Crystal	Space group	System	Method	Substitution energy [eV]
trigonal Al3BiAsSb	P3m1, no. 156	Zn substitutional on Al (next to 1 As and 3 Sb), 1 out of 12	r2SCAN	0.58